DFT results

When an O vacancy with added 2 H near the interface of amorphous SiO2 on amorphous InGaZnO4 (model 2) (within non-crystalline SiO2, 0.5 Å from interface no. 2) is calculated with HSE (remark: one site in one model; shallow levels aren't counted; the passivant doesn't stay bonded at the defect; includes a wider rearrangement of the stack), the q(EF = E_VBM), a-InGaZnO4 is 4 e and the charge state of lowest formation energy at the conduction band minimum of amorphous InGaZnO4 is 2 e.